gas-phase electron-impact dissociative ionization e + SeOF → SeF⁺ + O + 2e; ωB97M-V//ωB97X-D3(BJ) (remark: not checked against measurements); thermochemical threshold Eth(0 K) 14.06 eV